{"compound": "Mo3CrRh6", "space_group": "P21/m", "method": "r2SCAN", "occupation n_4d per Mo atom": 5.1, "normalized first moment of the occupied Mo 4d projected density of states about E_F [eV]": -2.84, "occupation n_3d per Cr atom": 4.9, "normalized first moment of the occupied Cr 3d projected density of states about E_F [eV]": -2.17, "occupation n_4d per Rh atom": 8.2, "normalized first moment of the occupied Rh 4d projected density of states about E_F [eV]": -3.22}
{"compound": "Sc2RuGa intermetallic", "space_group": "P4/mmm, tetragonal", "method": "r2SCAN", "occupation n_4p per Ga atom": 2.5, "normalized first moment of the occupied Ga 4p projected density of states about E_F [eV]": -2.33}
{"compound": "Ni2 O6 Te1 Tl2", "space_group": "C2/m, monoclinic", "method": "r2SCAN+U", "occupation n_6s per Tl atom": 1.6, "DOS-weighted average of E − E_VBM over occupied Tl 6s states [eV]": -4.07, "occupation n_6p per Tl atom": 0.8, "DOS-weighted average of E − E_VBM over occupied Tl 6p states [eV]": -4.01, "occupation n_3d per Ni atom": 8.2, "DOS-weighted average of E − E_VBM over occupied Ni 3d states [eV]": -2.80}
{"compound": "Sc3Ir", "space_group": "Immm", "method": "r2SCAN", "occupation n_3d per Sc atom": 1.9, "normalized first moment of the occupied Sc 3d projected density of states about E_F [eV]": -1.58, "occupation n_5d per Ir atom": 8.1, "normalized first moment of the occupied Ir 5d projected density of states about E_F [eV]": -2.98}
{"compound": "As4 Cl1 K1 O6", "space_group": "P6/mmm, hexagonal", "method": "r2SCAN+rVV10", "occupation n_3p per K atom": 6.0, "DOS-weighted average of E − E_VBM over occupied K 3p states [eV]": -11.72, "occupation n_4s per As atom": 1.4, "DOS-weighted average of E − E_VBM over occupied As 4s states [eV]": -7.09, "occupation n_4p per As atom": 1.7, "DOS-weighted average of E − E_VBM over occupied As 4p states [eV]": -4.17}
{"compound": "La6In2O", "space_group": "Fm-3m", "method": "r2SCAN", "occupation n_5d per La atom": 2.1, "normalized first moment of the occupied La 5d projected density of states about E_F [eV]": -1.36, "occupation n_4f per La atom": 0.1, "normalized first moment of the occupied La 4f projected density of states about E_F [eV]": -1.31, "occupation n_5s per In atom": 1.2, "normalized first moment of the occupied In 5s projected density of states about E_F [eV]": -5.29}
{"compound": "AgScSnSe4", "space_group": "Imma", "method": "r2SCAN+rVV10", "occupation n_4p per Se atom": 4.7, "normalized first moment of the occupied Se 4p projected density of states about E_F [eV]": -2.54}
{"compound": "TiTaPdAu intermetallic", "space_group": "P4mm, tetragonal", "method": "r2SCAN", "occupation n_5d per Au atom": 9.5, "normalized first moment of the occupied Au 5d projected density of states about E_F [eV]": -5.35}